First-principles data

[DFT-PBE] MgZnGe2O6 (No. 26): V/N = 9.6 A^3/atom
[PET-OMat-S (machine-learned potential)] B2NP (No. 156): V/N = 8.8 A^3/atom
[DFT (LDA)] MgZn3O4 (No. 156), biaxially strained by +1% in the (0001) plane: V/N = 11.6 A^3/atom
[CHGNet 0.3.0 (machine-learned potential)] CoGe (No. 221): V/N = 12.2 A^3/atom
[DFT-PBEsol] Pb2SSe (No. 123): V/N = 27.1 A^3/atom
[PBE+D3(BJ)] CsP4F13 (No. 82): V/N = 17.7 A^3/atom
[EAM (force field)] Fe2CoPt5Ni2 (P4mm), -0.5% biaxial strain in the (100) plane: V/N = 12.7 A^3/atom
[PET-MAD-S 1.6 (machine-learned potential)] InGaAl2S6 (No. 146): V/N = 18.7 A^3/atom